DFT results

Q: What does PW6B95-D3(BJ)//ωB97X-D3(BJ) give for the abstraction reaction Zn(C$_{2}$H$_{5}$)$_{2}$ + CH$_{3}$ → Zn(CH$_{3}$CH)(C$_{2}$H$_{5}$) + CH$_{4}$ in the gas phase (remark: the same calculation in ωB97M-V missed its lab check on activation energies)?
A: The 298 K activation enthalpy for the doublet channel measured from the separated-reactant asymptote is 31.3 kJ mol⁻¹.

Task: estimate the r²SCAN on r²SCAN+rVV10 geometries result for a surface O atom (bonded to 2 Hf, and to Hf of the adsorbate; 0.7 Å below the adsorbate-free surface's top heavy atom) beside the adsorbed product of the step O-Hf(NEtMe)3* + H2O → O-Hf(NEtMe)2(OH)* + HNEtMe (earlier: Hf(NEtMe)4 binds at O-H and loses NEtMe as HNEtMe) on hydroxylated monoclinic HfO2(001), with 7.6 bridging OH per nm² (coverage 0.95 per nm²) (remark: the product may have lower forms).
Answer: ground-state partial charge on O from Bader analysis -1.32 e and Bader charge of O with the core hole (hole charge included) -0.80 e

Q: What does DD-RSH-CAM give for W on Ta's site in B-Ta2O5 in C2/c (remark: spin-orbit coupling matters here, and is left out; less sure for a partly filled d or f shell)?
A: The (+/0) donor level above the valence band is 4.16 eV, the (+/0) donor level below the conduction band is 1.49 eV, the (0/−) acceptor level above the valence band is 4.67 eV, the (0/−) acceptor level below the conduction band is 0.98 eV, the (−/2−) double acceptor level above the valence band is 4.92 eV and the (−/2−) double acceptor level below the conduction band is 0.73 eV.

Task: estimate the DD-PBE0 on HSE06 geometries result for a vacancy of Ge next to interstitial F in diamond-cubic Ge in Fd-3m (at the measured lattice, charge -2, spin 1/2, about C1 symmetry, nucleus: Ge with 4 Ge at 2.45 to 2.46 Å, 2.46 Å from the atom with the most spin) (remark: probably depends on the cell's size; sensitive to the k-mesh).
Answer: net spin within the atom's Voronoi cell 0.038 electrons

Q: What does ωB97X-D3(BJ) give for an intermediate of the gas-phase silylation Ir(acac)(CO)2 + SiH4 → Ir(SiH3)(CO)2 + Hacac (singlet, whose only reacting bonds are the old Ir-O and the new Ir-Si; Hacac: acetylacetone (enol), acac: acetylacetonate)?
A: The ΔS with respect to the free reactants at 298 K and 1 bar is -125.9 J/(mol K), the internuclear distance R(Ir–H) of the additional bond between the two reactant fragments is 1.61 Å, the Ir-H Mayer bond order (extra bond between the reactants) is 0.82 and the Hirshfeld charge of the first reactant fragment is 0.14 e.

Q: What does LAK on r²SCAN geometries give for an O atom (bonded to 4 Zn at 1.92 to 2.04 Å) in amorphous In-Zn mixed oxide with a molar In-to-Zn ratio of 1:3 (sample 1, generated by quenching, no defect introduced) (remark: such values missed their lab check; a learned potential made the glass)?
A: The electric quadrupole coupling constant C_Q of the O-17 nucleus is -1.33 MHz.

Q: What does LAK give for NiPd2Te2 in Ibam (r2SCAN structure, axes c < a < b)?
A: The G/A (ballistic) across (001) is 0.426 ×10¹⁵ S/m², the G/A (ballistic) across (100) is 0.417 ×10¹⁵ S/m², the G/A (ballistic) across (010) is 0.438 ×10¹⁵ S/m², the G/A (ballistic) across (110) is 0.440 ×10¹⁵ S/m², the G/A (ballistic) across (101) is 0.424 ×10¹⁵ S/m² and the G/A (ballistic) across (011) is 0.435 ×10¹⁵ S/m².

Task: estimate the rev-vdW-DF2 result for an 8-layer stack of H-MoTe2 in AbA BcB CaC AbA BcB CaC AbA BcB stacking (sites lettered from the bottom, anions in capitals) (remark: not checked against measurements).
Answer: interlayer gap d between layers 7 and 8 from the bottom, measured between facing atomic planes 3.443 Å